Simulation summary

[r2SCAN+D3(BJ)+SOC] Sc4SnC2Se [P-6m2], (11-20) surface, 8.5 Å film (remark: doubtful: it includes the strain energy of another functional's geometry): surface energy = 1.77 J/m²
[r2SCAN+SOC] intermetallic SrAg4(100) slab [I4/mmm, tetragonal], film 6.4 angstroms in thickness: surface energy = 0.79 J/m²
[r²SCAN] potassium silver gold sulfide K2AgAuS2 [C2/m, monoclinic], (100)-oriented surface, film 12.1 angstroms in thickness: surface energy = 0.31 J/m²
[LAK] lithium sulfide Li2S [P6_3/mmc, hexagonal], (11-20)-oriented surface, film 5.8 angstroms in thickness (remark: doubtful: it includes the strain energy of another functional's geometry): surface energy = 0.55 J/m²
[AM05] Ba2ZnIn [Fm-3m], (110) surface, 14.5 Å film (remark: doubtful: it includes the strain energy of another functional's geometry): surface energy = 0.61 J/m²
[GGA-PBEsol] intermetallic IrNi5(010) slab [Amm2, orthorhombic], film 7.6 angstroms in thickness: surface energy = 2.70 J/m²
[GGA-PBEsol] PdTeI(001) slab [P4_2/mmc, tetragonal], film 11.2 angstroms in thickness: surface energy = 0.18 J/m²
[HISS] Ag2In [Pnma], (010) surface, 6.3 Å film (remark: doubtful: it includes the strain energy of another functional's geometry): surface energy = 0.81 J/m²
[r2SCAN+SOC] intermetallic Sc5PtAu4(110) slab [P4/mmm, tetragonal], film 9.4 angstroms in thickness (remark: doubtful: it includes the strain energy of another functional's geometry): surface energy = 1.23 J/m²
[HSE] Cu2HgGeS2Te2(110) slab [Fmm2, orthorhombic], film 5.8 angstroms in thickness (remark: doubtful: it includes the strain energy of another functional's geometry): surface energy = 0.20 J/m²
[EAM (force field)] intermetallic ZrPd5Ag2(100) slab [I4/mmm, tetragonal], film 6.0 angstroms in thickness: surface energy = 1.48 J/m²
[MACE-MPA-0 (machine-learned potential)] intermetallic MgAg2Zn(110) slab [Fm-3m, cubic], film 11.3 angstroms in thickness: surface energy = 0.78 J/m²
[SevenNet-l3i5 (machine-learned potential)] HoOF [R-3m], (0001) surface, 6.3 Å film: surface energy = 1.04 J/m²
[HSE12s] intermetallic LaAg2Zn2(100) slab [I4/mmm, tetragonal], film 8.5 angstroms in thickness (remark: doubtful: it includes the strain energy of another functional's geometry): surface energy = 0.84 J/m²
[r2SCAN+SOC] WMoSiGe3 [Cm], (010) surface, 9.8 Å film (remark: doubtful: it includes the strain energy of another functional's geometry): surface energy = 2.23 J/m²
[HSE] Bi2O3 [Pbcn], (010) surface, 10.4 Å film: surface energy = 0.18 J/m²
[r²SCAN] gallium aluminum nitride GaAlN2 [Pca2_1, orthorhombic], (100)-oriented surface, film 5.4 angstroms in thickness: surface energy = 1.99 J/m²
[LDA+SOC] intermetallic VMn2Ga(110) slab [Fm-3m, cubic], film 4.1 angstroms in thickness (remark: doubtful: it includes the strain energy of another functional's geometry): surface energy = 2.51 J/m²
[BLYP] ZrTaC2 [Pmmn], (010) surface, 9.1 Å film (remark: doubtful: it includes the strain energy of another functional's geometry): surface energy = 0.98 J/m²
[vdW-DF] intermetallic VRh(100) slab [Cmmm, orthorhombic], film 8.6 angstroms in thickness (remark: doubtful: it includes the strain energy of another functional's geometry): surface energy = 2.64 J/m²
[r2SCAN+SOC] intermetallic HfZr2Zn3(110) slab [P4/mmm, tetragonal], film 4.6 angstroms in thickness (remark: doubtful: it includes the strain energy of another functional's geometry): surface energy = 1.91 J/m²
[r²SCAN] scandium oxide Sc2O [I4_1/amd, tetragonal], (101)-oriented surface, film 11.9 angstroms in thickness: surface energy = 1.70 J/m²
[r2SCAN+SOC] Sc3PTe(010) slab [P2_1/m, monoclinic], film 3.9 angstroms in thickness (remark: doubtful: it includes the strain energy of another functional's geometry): surface energy = 1.10 J/m²
[GGA-PBEsol] intermetallic Sc2HfIn3(110) slab [P4/mmm, tetragonal], film 6.7 angstroms in thickness: surface energy = 1.24 J/m²